{"formula": "Mg3MoN4", "sg": "Pmn21", "case": "(010) in-plane biaxial strain of +0.75%", "xc": "r2SCAN", "remark": "doubtful: the result may have an error that comes from the set-up or the analysis", "direction-averaged hole mass mh (harmonic mean) [mₑ]": 1.711}
{"formula": "Ruddlesden-Popper Sr2TiO4", "xc": "PBEsol", "direction-averaged hole mass mh (harmonic mean) [mₑ]": 1.456}
{"formula": "Ba3HfGeO7", "sg": "I4mm", "xc": "SCAN", "direction-averaged hole mass mh (harmonic mean) [mₑ]": 5.550}
{"formula": "A-type La2O3", "case": "+3.6% [0001]/[1-100] shear strain", "xc": "HSE06", "remark": "doubtful", "direction-averaged hole mass mh (harmonic mean) [mₑ]": 1.528}